Relaxed structures from a DFT study of the gas-phase abstraction Al(C2H5)3 + F → Al(CH3CH)(C2H5)2 + HF

They can include metastable forms and fragments. Learned potentials proposed many of the starting structures.

The reactants' complex (1 Al, 6 C, 1 F and 15 H atoms, doublet), relaxed in ωB97X-D3(BJ):
23
pbc="F F F"
Al -0.092 0.704 0.719
C -0.331 1.917 -0.804
H -0.889 2.786 -0.402
H -1.017 1.455 -1.538
C 0.947 2.41 -1.495
H 0.747 3.174 -2.266
H 1.481 1.587 -2.001
H 1.653 2.852 -0.773
C 1.286 -0.927 -0.317
H 1.419 -1.47 0.627
H 2.058 -0.185 -0.552
C 0.502 -1.551 -1.42
H 0.216 -0.814 -2.185
H -0.403 -2.053 -1.046
H 1.117 -2.322 -1.925
C -1.517 -0.469 1.382
H -2.142 -0.808 0.536
H -2.18 0.185 1.982
C -1.075 -1.664 2.238
H -0.428 -1.346 3.072
H -0.498 -2.397 1.648
H -1.926 -2.214 2.675
F 1.072 1.152 1.845
